Calculated properties

When a Cl atom (bonded to Pt of the surface) of reacted SiMe3Cl (split into C3H9Si (on O) and Cl (on Pt)) on O-covered Pt(111) (0.25 ML, fcc sites, 2×2) (at a coverage of 0.94/nm²) is calculated with r2SCAN ΔSCF on r2SCAN+rVV10 geometries (remark: not checked against measurements; other products may be lower), the core-level Cl 2p3/2 binding-energy shift (relative to Cl bonded to Si in gaseous SiMe3Cl, after adding the adsorbate-free surface's work function) is -2.67 eV, the initial-state part of the Cl 2p3/2 shift (relative to Cl bonded to Si in gaseous SiMe3Cl, after adding the adsorbate-free surface's work function) is 0.62 eV and the final-state (screening) part of the Cl 2p3/2 shift (relative to Cl bonded to Si in gaseous SiMe3Cl, after adding the adsorbate-free surface's work function) is -3.29 eV.
When a Ti–Zn defect pair (TiIn–ZnIn) in cubic In2O3 (defect charge +1, S = 1/2, In positions (6 × O, d_avg = 2.19 Å) and (6 × O, d_avg = 2.19 Å), ~C1 point symmetry) is calculated with PBEsol on HSE06 geometries (remark: a lower, rearranged state exists), the total spin-up minus spin-down population of the In atoms is -0.02 electrons, the total spin-up minus spin-down population of the O atoms is 1.00 electrons, the total spin-up minus spin-down population of the Ti atoms is 0.00 electrons and the total spin-up minus spin-down population of the Zn atoms is 0.02 electrons.
We ran r2SCAN on HSE06 geometries on Ni substituting for Ti (NiTi) in rutile TiO2 (P42/mnm) (charge +2, spin 1, about Cs symmetry, nucleus: O with 3 Ti at 1.93 to 2.04 Å, 2.75 Å from the atom with the most spin) (remark: a lower, rearranged state exists; the ground state is unsure) and found that its e²qQ/h for ¹⁷O is -1.49 MHz and its atomic spin population (Voronoi partitioning) is 0.059 electrons.
We ran r2SCAN on r2SCAN+rVV10 geometries on a surface Al atom (bonded to F and 3 N; 1.7 Å below the adsorbate-free surface's top heavy atom; one of 2 alike) beside intact adsorbed SiCl4 on AlN(0001) with 0.75 F per top-layer Al atom (at a coverage of 1.00/nm²) (remark: the slab has an unscreened polarization field; at best metastable, as a reacted form is lower; a bond of the surface opens) and found that its Bader effective charge of aluminum in the ground state is 2.43 e and its net Bader charge of the core-ionized aluminum atom, core-hole charge included is 2.79 e.
We ran HSE06//r2SCAN+rVV10 on a rearranged form of hydroxylated hexagonal La2O3(0001), with OH, after replacing 5.0 OH per nm² by Br (1.20 nm² cell) (remark: a rebuilt layer, which a real surface needn't reach) and found that its E_v of the slab's upper half relative to E_vac is -7.58 eV and its LUMO energy of the top half of the slab with respect to the vacuum level is -2.51 eV.
We ran DFT-r2SCAN on an O atom (bonded to 1 Ga and 2 Zn; 2.92 Å from the defect) at an O vacancy holding two H (charge 0; as two H on metals; the missing O was bonded to 4 Zn; nearest metals Zn at 1.6 Å, Zn at 2.1 Å, Zn at 2.1 Å, Zn at 2.7 Å and Zn at 3.5 Å) in gallium zinc oxide (amorphous, 1 Ga per 5 Zn) (remark: not checked against measurements; a learned potential made the glass; includes a lasting rearrangement of the glass; with the core hole its sign may differ) and found that its O 1s XPS binding energy shift (initial-state approximation) referenced to the mean of all O sites in the defect-free film is -0.05 eV and its initial-state O 1s core-level binding energy shift relative to the same atom in the defect-free structure is 0.17 eV.
We ran harmonic transition-state theory on rev-vdW-DF2 on the surface reaction NH2(ads) + O(ads) → NH(ads) + OH(ads) on Hf/N-terminated HfN(100) (remark: this method missed its lab check on barriers) and found that its base-10 logarithm of the per-site forward rate constant in s⁻¹ at 200 °C and unit coverages is 9.2, its base-10 logarithm of the per-site forward rate constant in s⁻¹ at 300 °C and unit coverages is 9.9, its base-10 logarithm of the per-site forward rate constant in s⁻¹ at 400 °C and unit coverages is 10.3 and its common logarithm of the rate constant of the back reaction in s⁻¹ per site, at 300 °C and unit coverages is 11.8.
We ran DFT-PBEsol on perovskite BaZrO3 with 1 In substituting for Zr and 1 H interstitial per 8 formula units (lowest-energy configuration found, zero stress, space group Pm, pseudocubic axes with a ≤ b ≤ c) (remark: not checked against measurements) and found that its a-axis length is 4.162 Å, its b-axis lattice constant is 4.196 Å, its lattice constant c is 4.207 Å, its formula-unit volume is 73.46 Å³, its mean metal–anion–metal bridging angle between octahedra is 170.5 ° and its greatest deviation of any interaxial angle from 90° is 0.4 °.
When a parallel bilayer of CdBr2 in AbC BcA stacking (sites lettered from the bottom, anions in capitals) is calculated with r2SCAN+rVV10 (remark: not checked against measurements), the valence-band maximum (VBM) at Γ vs. vacuum above the slab is -7.546 eV, the share of the VBM partial charge density in layer 1 from the bottom is 50 %, the share of the VBM partial charge density in layer 2 from the bottom is 50 %, the Γ-point CB edge position vs. top vacuum level is -3.844 eV, the CBM weight on layer 1 from the bottom is 50 % and the CBM weight on layer 2 from the bottom is 50 %.
We ran TASK on r2SCAN geometries on wurtzite CdSe (P63mc) with an I-for-Se substitution level of 2.78%, 4.9×10²⁰ per cm³ (ordered doping with neutral centers, lattice parameters constrained to undoped r2SCAN+rVV10 values, excluding spin-orbit coupling) (remark: not checked against measurements) and found that its ε_F − ε_c for the undoped host with a jellium background at matched electron concentration is 0.964 eV.
We ran DFT-r2SCAN on the L12 Al3Sc(111) / 7 atomic planes of N-terminated rock-salt TaN(111) / L12 Al3Sc(111) junction (lowest layer named first, shared in-plane supercell holding 4:13:4 surface cells, peak strain 2.1%, angle between close-packed rows across the lower interface 14°, across the upper 14°, metal on both sides oriented alike) (remark: this method missed its lab check; an idealized interface) and found that its work of adhesion between the lower Al3Sc and the TaN is 1.63 J m⁻².
When acid hydrolysis of the Si–O bond in the SiO2 cluster model SiF3-OSi(OH)3 by aqueous H3O⁺ (4 added explicit waters, c(etchant) = 1 mol/L, along the associative path) is calculated with ωB97M-V/C-PCM//B3LYP-D4 (remark: this method missed its lab check; in ωB97M-V/SMD it lies below a neighboring minimum, so is no barrier from that side; probably too high, as the hydronium must stay beside the bond), the TS2 free energy referenced to the free reactants (H-transfer step, T = 25 °C) is 52.0 kJ mol⁻¹.
When RuH(ads) on RuAl(110) with Al/Ru termination is calculated with rev-vdW-DF2 (remark: this method missed its lab check), the formation energy with respect to solid Ru and gas-phase H2 is 1.26 eV.
When α-Ga2O3 (R-3c) with Ge at 3.12% of the Ga positions and a dopant density of 1.3 × 10²¹ /cm³ (periodic arrangement of neutral dopant atoms, cell size and shape as in the undoped r2SCAN bulk) is calculated with DFT-r2SCAN (remark: not checked against measurements), the spin-orbit correction to the Fermi energy measured from the conduction band minimum of the undoped host with rigid bands at the same electron density is 0.000 eV.
When the band of the symmetric Si-F stretch of F bonded to Si (one mode per cell) at the reacting site before the step F* + SiF3* → SiF4 (earlier: SiF4 dissociates at its bond to F) on clean Ir(111) (1.0 nm² per periodic cell) is calculated with rev-vdW-DF2 (remark: not checked against measurements), the surface-normal component of the infrared intensity per cell is 81 km/mol.
We ran r2SCAN on HSE06 geometries on a N–N defect pair (NO–NO) in tetragonal rutile SnO2 (charge +2, spin 1, about C1 symmetry, nucleus: Sn with 4 O at 1.94 to 2.08 Å and 2 N at 2.12 to 2.41 Å, 2.12 Å from the atom with the most spin) and found that its atomic spin population (Voronoi partitioning) is 0.028 electrons.
When Ni(Me-amd)2/O3 thermal ALD of Ni on Ni(111) (doses: 10 Pa for 2 s then 100 Pa for 10 s, with 5 s purges, Me-amd: N,N'-dimethylacetamidinate) is calculated with a mean-field microkinetic model on r2SCAN+rVV10//rev-vdW-DF2 (worse than guessing on published processes) (remark: this model missed its lab check; the growth of metal is probably false, as such processes give oxides; the model has no sink for the precursor's carbon, so any that stays limits growth; saturation is unsure, as dense layers rebuild the surface; no growth of Ni, with solid NiO favoured; that may be false, as this functional puts deposition too far uphill), the net Ni deposition per ALD cycle at 100 °C is 0.00 atoms/nm².
We ran DFT-HSE06 on Sb substituting for Ti (SbTi) in rhombohedral BaTiO3 (R3m) (remark: the host's gap is unsure; this method missed its lab check) and found that its transition level ε(+/0) measured from the VBM is 3.49 eV and its transition level ε(+/0) measured down from the CBM is 0.66 eV.
When the reaction Rh(CH2CHCH2)(CO)2* → Rh(CH2CCH2)(CO)2* + H* on Si-terminated MnP-type RhSi(011) (axes b < a < c) precovered with 7.6 Cl per nm² (slab cell with a surface area of 1.58 nm²) is calculated with rev-vdW-DF2 (remark: the layer rearranges into a higher form than its reference, and a lower one may exist; the barrier may be too low, as DFT didn't follow the whole path), the C-H separation at the saddle point for the dissociating bond is 1.44 Å, the imaginary frequency of the transition state (magnitude, rigid slab) is 807 cm⁻¹, the net Bader charge on the adsorbate in the activated complex is -0.74 e and the ZPE correction to E_a,fwd is -0.21 eV.
We ran r2SCAN ΔSCF on HSE06 geometries on an N atom (bonded to 4 Ga at 1.93 to 1.97 Å; 3.2 Å from the defect's centre; 6.2 Å into the GaN from the interface at the N face (000-1) of GaN) at an N vacancy (charge +1; 6.2 Å into the GaN from the interface at the N face (000-1) of GaN) in a stack of epitaxial Al0.25Ga0.75N constrained to the in-plane lattice of its GaN(0001) substrate (remark: atoms' shifts narrowly missed their lab check; one small model of the interface; the alloy is an ordered stand-in) and found that its N 1s chemical shift relative to the same atom in the absence of the defect is 0.38 eV.
We ran optB88-vdW//rev-vdW-DF2 on the reaction NiCp(NO)* → Ni(NO)* + (Cp)* on Al/Ni-terminated NiAl(110) precovered with 10.7 H per nm² (0.94 nm² cell) (remark: the same calculation in rev-vdW-DF2 missed its lab check on clean surfaces' barriers; the layer rearranges into a higher form than its reference, and a lower one may exist; the barrier may be too high, as the path starts above the reactants' lowest state; the saddle has no imaginary mode on a rigid slab) and found that its transition-state energy relative to the adsorbed reactant is 3.25 eV.
When an added F atom (bonded to 3 Mo at 2.20 Å; 1.9 Å into the monolayer MoS2 from the interface) at an S vacancy with added 2 F (charge 0; 0.8 Å into the monolayer MoS2 from the interface) in a stack of a-SiO2/1L-MoS2 heterostructure is calculated with HSE06 on HSE06+D3(BJ) geometries (remark: one small model of the interface), the ground-state IAO charge of F is -0.49 e.
We ran RPBE ΔSCF on r2SCAN+rVV10 geometries on a C atom (in C3H8N; bonded to 2 H, N and C) of the adsorbed product of the step Zr(NEtMe)4 → Zr(NEtMe)3* + NEtMe* on clean TiN(100) (at a coverage of 0.86/nm²) (remark: its lab check passed, but had no case like this; the product may have lower forms; the hole is probably overscreened in this small cell) and found that its C 1s BE (vs. E_F, one-point calibration to experiment) is 286.32 eV.
When an O atom (bonded to 3 Ga; 3.02 Å from the defect) at an O vacancy holding one H (charge +1; as H on metal; the missing O was bonded to 3 Ga; nearest metals Ga at 1.9 Å, Ga at 2.0 Å, Ga at 2.4 Å, Ga at 2.8 Å and Ga at 3.6 Å) in glassy Ga2O3 is calculated with LAK on r2SCAN geometries (remark: such values missed their lab check; a learned potential made the glass), the ¹⁷O quadrupole coupling C_Q (eQV_zz/h) is 4.54 MHz.
When cleavage along a (100) plane doped with Zr at Cu sites in Cu (Fm-3m) (zirconium sheet concentration 3.92/nm², equivalent to 1 in every 4 primitive planar cells, neutral supercell, split at an interlayer distance of 1.79 Å) is calculated with r2SCAN+rVV10 on r2SCAN geometries (remark: not checked against measurements), the change in the work of rigid separation from the pure host value, per zirconium atom is -0.04 eV, the peak cohesive stress in unrelaxed cleavage, approximated by the stress at r2SCAN's peak-stress opening is 24.3 GPa and the relative shift of the maximum traction from the pure-crystal value, estimated at the opening of maximum traction in r2SCAN is -3.8 %.
When the 12 O atoms (those within 4 Å of the defect) at an O vacancy (charge 0; the missing O was bonded to 2 Ga and 1 Zn; nearest metals Ga at 1.5 Å, Zn at 1.8 Å, In at 2.5 Å, Ga at 3.0 Å and Zn at 3.2 Å) in amorphous phase of In-Ga-Zn-O with 2:3:1 cation stoichiometry is calculated with DFT-r2SCAN (remark: not checked against measurements; a learned potential made the glass), the site-averaged initial-state O 1s CLBE shift relative to the same sites without the defect is -0.12 eV.
When N2O(ads) → N2(ads) + O(ads) on Mo(110) at an O precoverage of 10.7 nm⁻² (slab cell with a surface area of 1.12 nm²) is calculated with RPBE//rev-vdW-DF2 (remark: the layer has a lower arrangement that the search missed; the layer rearranges into a higher form than its reference, and a lower one may exist), the reverse activation barrier from the separately adsorbed products is 3.53 eV and the transition-state energy referenced to the vapor-phase reactant is -0.38 eV.
We ran optB88-vdW//rev-vdW-DF2 on CO adsorbed on Ru/Si-terminated CsCl-type RuSi(110) precovered with 8.2 SiCl per nm² (slab cell with a surface area of 0.97 nm²) (remark: the same calculation in rev-vdW-DF2 missed its lab check on clean surfaces; the layer rearranges into a lower form than its reference; the search may have missed a lower arrangement of the layer; the layer is metastable) and found that its adsorption energy E_ads (negative = bound) is -0.77 eV and its change in adsorption energy relative to the clean surface (positive = weaker binding) is 0.95 eV.
We ran DFT-r2SCAN on nitrogen diffusion along the Σ5 (210)[001] symmetric tilt grain boundary in fcc silver (remark: this method missed its lab check) and found that its E(substitutional N) − E(most stable N state there) is 0.26 eV and its excess energy of N on an interstitial site over the most favorable N configuration there is 0.00 eV.
When NiCl adsorbed on Ni-terminated δ-Ni2Si(100) (axes b < a < c) precovered with 7.6 CH3 per nm² (1.05 nm² cell) is calculated with r2SCAN+rVV10//rev-vdW-DF2 (remark: the same calculation in rev-vdW-DF2 missed its lab check on clean surfaces; the surface itself rearranges; the layer rearranges into a higher form than its reference, and a lower one may exist; the search may have missed a lower arrangement of the layer), the E_f [reference phases: Ni(s), HCl(g), H2(g)] is -0.20 eV and the change in adsorption energy relative to the clean surface (positive = weaker binding) is 1.25 eV.
When SiH2I2* → SiHI2* + H* over Si-terminated CoSi2(111) in the presence of 0.7 iPr-DAD per nm² (1.49 nm² cell, iPr-dad: 1,4-diisopropyl-1,4-diazabutadiene) is calculated with rev-vdW-DF2 (remark: this method missed its lab check on clean surfaces' barriers; the saddle is mainly another motion than the bond's breaking; the clean surface's cell may differ in width; the clean surface's value is doubtful), the E_TS(covered) − E_TS(clean), both relative to the gas phase is -0.11 eV.
We ran HISS on Be on Si's site next to Cl on C's site in 4H-SiC (P63mc) (on the hexagonal site of C and the quasi-cubic site of Si, net spin 0 μB at charge +1 and 1 μB at charge 0, in a metastable form at charge +1) (remark: such values missed their lab check) and found that its PL FWHM (0 K, hole capture, initial charge 0) is 0.50 eV.